Calculated properties

Formula	Case	Method	Remark	r(Pt···Cl) of the scissile bond in the transition structure [Å]	net Bader charge of the adsorbate at the transition state [e]	ZPE correction to E$_a$,fwd [eV]
reaction PtCl2(CO)2* → PtCl(CO)2* + Cl* on Si-terminated PtSi(011) (axes b < a < c) precovered with 5.7 Cl per nm²	surface cell area 1.58 nm²	rev-vdW-DF2	the saddle has no imaginary mode on a rigid slab; the surface itself rearranges; the saddle is mainly another motion than the bond's breaking	3.29	-1.16	-0.02